Calculated properties

Q: What does r²SCAN give for the (135) surface of K₇La₅H₂O₁₀ [C2/m]?
A: The VBM depth below vacuum is 3.05 eV.

Q: What does r²SCAN give for the (101̄) surface of Cs₃HgInTeS₃ [P2₁/c]?
A: The VBM depth below vacuum is 4.21 eV.

Task: estimate the r2SCAN+rVV10 result for the (001) surface of SnSe₂ [Pnma].
Answer: VBM depth below vacuum 5.72 eV

Q: What does r²SCAN give for the (0001) surface of Ca10(O2)(PO4)6 [P-3]?
A: The VBM depth below vacuum is 4.76 eV.

Task: estimate the r²SCAN result for the (120) surface of ordered In₀.₂Ga₀.₈N [I4̄].
Answer: VBM depth below vacuum 5.74 eV

Task: estimate the r²SCAN result for the (001) surface of Mg₃Hf₅O₁₃ [P1̄].
Answer: VBM depth below vacuum 6.98 eV

Task: estimate the r²SCAN result for the (010) surface of SbSiN [Pca2₁].
Answer: VBM depth below vacuum 4.81 eV

Task: estimate the r2SCAN+rVV10 result for the (130) surface of ordered La₂Te₁.₅S₁.₅ [Pmc2₁].
Answer: VBM depth below vacuum 4.55 eV

Task: estimate the r2SCAN+rVV10 result for the (110) surface of TlSe-type TlInS₂ [I4/mcm].
Answer: VBM depth below vacuum 4.81 eV

Q: What does r2SCAN+U+rVV10 give for the (0001) surface of RbGd₂CuO₄ [P3̄m1]?
A: The VBM depth below vacuum is 0.85 eV.

Task: estimate the r²SCAN result for the (100) surface of SrMgB2O5 [P21/c].
Answer: VBM depth below vacuum 6.05 eV

Q: What does r²SCAN give for the (311̄) surface of Ca₂V₃O₈ [C2/m]?
A: The VBM depth below vacuum is 4.39 eV.

Q: What does r²SCAN give for the (100) surface of TaSbO₅ [P2₁/c]?
A: The VBM depth below vacuum is 7.46 eV.

Q: What does r²SCAN give for the (101) surface of SrCu₂O₂ [Immm]?
A: The VBM depth below vacuum is 3.93 eV.

Q: What does r²SCAN give for the (100) surface of Ba4Al5SiAsO12 [I-4]?
A: The VBM depth below vacuum is 2.76 eV.

Task: estimate the r²SCAN result for the (001) surface of Li₂FeO₂ [C2/m].
Answer: VBM depth below vacuum 1.04 eV

Q: What does r²SCAN give for the (010) surface of KPdNb₇O₁₉ [Pc]?
A: The VBM depth below vacuum is 6.09 eV.

Task: estimate the r²SCAN result for the (111̄) surface of AlSbO₄ [P2/c].
Answer: VBM depth below vacuum 7.43 eV

Task: estimate the r2SCAN+rVV10 result for the (101̄4) surface of BaAg₂GeS₄ [P3₁21].
Answer: VBM depth below vacuum 4.96 eV

Q: What does r²SCAN give for the (001) surface of scheelite ZrGeO₄?
A: The VBM depth below vacuum is 7.82 eV.

Q: What does r²SCAN give for the (001) surface of Si₇O₄N₂ [P2₁]?
A: The VBM depth below vacuum is 5.11 eV.

Q: What does r²SCAN give for the (001) surface of HfTa₂ON₄ [Cmcm]?
A: The VBM depth below vacuum is 5.11 eV.

Task: estimate the r²SCAN result for the (100) surface of PbZrO₃ [P2₁/c].
Answer: VBM depth below vacuum 4.97 eV

Task: estimate the r²SCAN result for the (110) surface of ordered GaSb₀.₅P₀.₅ [I4̄2d].
Answer: VBM depth below vacuum 5.09 eV

Task: estimate the r2SCAN+rVV10 result for the (001) surface of brannerite-type MgV₂O₆.
Answer: VBM depth below vacuum 7.38 eV

Q: What does r²SCAN give for the (010) surface of La2NiTiO6 [P21/c]?
A: The VBM depth below vacuum is 5.45 eV.

Task: estimate the r²SCAN result for the (101̄0) surface of Rb₂BeSiO₄ [P6₃mc].
Answer: VBM depth below vacuum 3.41 eV

Q: What does r2SCAN+rVV10 give for the (112̄0) surface of ZnInAsSe [R3m]?
A: The VBM depth below vacuum is 5.41 eV.

Task: estimate the r²SCAN result for the (001) surface of Li₂CaMg₄Al₂N₆ [P1̄].
Answer: VBM depth below vacuum 3.48 eV

Task: estimate the r2SCAN+rVV10 result for the (100) surface of Al2SnTe4 [I422].
Answer: VBM depth below vacuum 5.97 eV

When MoO3 (Pnma) is measured, the ionisation energy is 9.5 eV.
Task: estimate the r2SCAN+U result for the (101) surface of α-MoO₃.
Answer: VBM depth below vacuum 9.13 eV

Q: What does r²SCAN give for the (102) surface of MgGa₂SiAs₄ [I4̄2m]?
A: The VBM depth below vacuum is 5.32 eV.